Calculated properties

Crystal & Space group & System & Functional & Remark & Lowest principal value of the saddle's elastic dipole less the ground state's orientation average (positive if it expands the crystal) [eV] & Middle principal value of the saddle's elastic dipole less the ground state's orientation average (positive if it expands the crystal) [eV] & Highest principal value of the saddle's elastic dipole less the ground state's orientation average (positive if it expands the crystal) [eV] \\
\hline
BN & F-43m & Hf migration by the vacancy mechanism, path: the lowest for long-range travel, on B's site, paired with a vacancy of B, charge -2 & PBEsol & not checked against measurements & -23.6 & 5.7 & 25.5 \\
rhombohedral LAO & - & Ge_i diffusion, path: the lowest for long-range travel, charge 0 & r2SCAN & rough, as the host's stress is far from linear; depends on the cell's size; a rival form or path lies close; not checked against measurements & 4.7 & 13.4 & 34.0 \\
cassiterite (stannic oxide) & - & Hf_i diffusion, path: the lowest for long-range travel along one line, charge +4 & r2SCAN & not checked against measurements & -7.7 & 4.7 & 4.7 \\
argutite (germania) & - & Br_i diffusion, path: the lowest for long-range travel along one line, charge +1 & r2SCAN & not checked against measurements & -12.7 & -0.9 & 8.9 \\
cubic boron arsenide & #216 & Cl_i diffusion, path: the lowest for long-range travel, charge -1 & PBEsol & not checked against measurements & -11.9 & 4.5 & 4.9 \\
monoclinic zirconium dioxide & - & Co_i diffusion, path: the lowest for long-range travel along one line, charge +2 & r2SCAN & a change of spin could lower the barrier; a rival form or path lies close; the supercell may bias an open shell's anisotropy; not checked against measurements & 4.5 & 4.6 & 15.1 \\
theta-aluminum oxide & - & Cl_i diffusion, path: the lowest for long-range travel along one line, charge +1 & PBEsol & a rival form or path lies close; not checked against measurements & -10.3 & -1.6 & 5.4 \\
cubic scandia & #206 & Mn_i diffusion, path: the lowest for long-range travel, charge +3 & r2SCAN & a rival form or path lies close; the supercell may bias an open shell's anisotropy; not checked against measurements & -3.5 & 4.2 & 17.3 \\
zinc-blende ZnS & - & He_i diffusion, path: the lowest for long-range travel, charge 0 & r2SCAN & not checked against measurements & -2.2 & 2.9 & 2.9 \\
zinc-blende indium(III) phosphide & #216 & Ti_i diffusion, path: the lowest for long-range travel, charge +4 & r2SCAN & this method missed its lab check & 0.0 & 2.4 & 2.4 \\
wurtzite BeO & P63mc & Ti migration by the vacancy mechanism, path: the lowest for long-range travel within one plane, on Be's site, paired with a vacancy of Be, charge 0 & r2SCAN & a rival form or path lies close; not checked against measurements & -5.6 & 4.1 & 17.8 \\
3C-SiC & F-43m & Co migration by the interstitial mechanism, path: the lowest for long-range travel, charge +1 & HSE06 & not checked against measurements & -5.5 & 4.8 & 15.2 \\
hexagonal lanthana & - & migration of the S_O–Vac_O pair, path: the lowest for long-range travel within one plane, charge +2 & r2SCAN & not checked against measurements & -0.6 & 4.8 & 10.9 \\
CaF2 & Fm-3m & Be migration by the interstitial mechanism, path: the lowest for long-range travel, charge +2 & r2SCAN & a rival form or path lies close; not checked against measurements & -3.9 & 0.2 & 3.8 \\
Si2N2O (disilicon dinitride oxide) & #36 & Ar_i diffusion, path: the lowest for long-range travel along one line, charge 0 & r2SCAN & not checked against measurements & -4.7 & 0.8 & 6.7 \\
ZrSiO4 (zirconium orthosilicate) & #141 & migration of the C_O–Vac_O pair, path: the lowest for long-range travel, charge -2 & PBEsol & not checked against measurements & -25.7 & -15.7 & 1.7 \\
C-type yttria & - & W_i diffusion, path: the lowest for long-range travel, charge +2 & PBEsol & the supercell may bias an open shell's anisotropy; not checked against measurements & -6.6 & 8.7 & 12.6 \\
zinc-blende gallium(III) phosphide & #216 & migration of the Zn_Ga–Vac_Ga pair, path: the lowest for long-range travel, charge -4 & HSE06 & the pair may not be bound; a rival form or path lies close; not checked against measurements & -3.9 & -0.9 & 5.3 \\